Calculations on an O atom (bonded to 1 In and 3 Zn; 2.98 Å from the defect) at an O vacancy (charge +2; the missing O was bonded to 2 In and 1 Zn; nearest metals In at 2.1 Å, Zn at 2.2 Å, In at 2.3 Å, Zn at 2.9 Å and In at 2.9 Å) in amorphous In-Zn-O with In:Zn = 1:1 with r²SCAN (remark: such values missed their lab check; a learned potential made the glass) yield a quadrupole coupling C_Q of ¹⁷O of -2.21 MHz and a field-gradient asymmetry η of 0.24.
With optB88-vdW//rev-vdW-DF2, we obtain for the reaction Rh(acac)3* → Rh(acac)2* + acac* on Rh(111) precovered with 2.5 CH3 per nm² (1.57 nm² cell, acac: acetylacetonate) (remark: the same calculation in rev-vdW-DF2 missed its lab check on clean surfaces' barriers; the layer rearranges into a higher form than its reference, and a lower one may exist; the search may have missed a lower arrangement of the layer; DFT didn't follow the whole path; the saddle is mainly another motion than the bond's breaking) an activation barrier from the adsorbed reactant of 1.06 eV.
With rev-vdW-DF2, we obtain for the step HCl* + O* → OH* + Cl* on the (111) facet of Cu (remark: this method missed its lab check; the top lies below the separated reactants or products) an activation barrier from the separately adsorbed reactants of -0.01 eV.
Calculations on the gas-phase dissociative ionization e⁻ + InMe3(OMe2) → InMe3⁺ + Me2O + 2 e⁻ with B2GP-PLYP-D3(BJ)//ωB97X-D3(BJ) (remark: not checked against measurements) yield a thermochemical threshold energy at 0 K of 8.51 eV.
With r²SCAN, we obtain for a threefold-coordinated Si atom (Si_2O≡Si•) near the interface of Al-doped HfO$_2$/SiO$_2$ on Si(001) (0.5 Å into the Si from interface 1, the upper (001) face of Si against SiO2, total charge 0, reaction: Si• + H2 → Si-H + H) (remark: one path at one site in one model; the end is hardly a minimum; the same calculation in HSE06 missed its lab check) an energy of the final state relative to the neutral dangling bond alone and H2 in the gas of 0.93 eV.
With one-shot HSE06 on r²SCAN+rVV10 orbitals and geometries, we obtain for a free-standing (111) film of 5 cation layers cut from polar orthorhombic (Pca21) Hf0.5Zr0.5O2 (polar axis c, Hf and Zr in alternate planes, with 4 H2O taken up on each face per 45 Å² cell) (remark: not checked against measurements; some molecules are loosely bound and turn easily; sensitive to the arrangement of H; the k-mesh can miss a band edge) an electron affinity (from the bulk band edge, polarization's positive face) of 0.13 eV and an electron affinity (from the bulk band edge, polarization's negative face) of 1.58 eV.
With RPBE//r²SCAN+rVV10, we obtain for the etch step (*Ge)2(*GeCl)GeCl + HCl(g) → (*Ge)2GeCl2 + *GeHCl (HCl breaking the Ge-Ge dimer bond) on Ge(100)-(2×1) slab fully Cl-capped at the dimers, one Cl per dimer atom (lateral cell area of 1.28 nm²) (remark: not checked against measurements) an adsorption energy before reaction (negative if bound) of 0.05 eV and a reaction energy (from the separated reactants to the product) of 1.02 eV.
Calculations on CH$_3$N(CH$_2$)CH$_3$* dissociation to CH$_3$N(CH)CH$_3$* + H* at the (0001) surface of ruthenium with rev-vdW-DF2 yield a C-H distance in the transition state (breaking bond) of 1.61 Å, a magnitude of the transition state's imaginary frequency (rigid slab) of 840 cm-1, a net Bader charge on the adsorbate in the transition state of -0.28 e and a zero-point correction to the forward barrier of -0.12 eV.